Compound	Case	Theory	Remark	Binding energy (positive if bound) relative to interstitial H 6.8 Å into the Si (Fermi level at the VBM of Si0.75Ge0.25) [eV]	Binding energy (positive if bound) relative to interstitial H 6.8 Å into the Si (Fermi level at mid-gap of Si0.75Ge0.25) [eV]	Binding energy (positive if bound) relative to interstitial H 6.8 Å into the Si (Fermi level at the CBM of Si0.75Ge0.25) [eV]
C on Si's site with added H near the interface of pseudomorphic Si0.75Ge0.25 on Si(001)	3.4 angstroms inside the silicon from interface 1	r2SCAN	one site in one model; not checked against measurements	0.75	1.04	0.82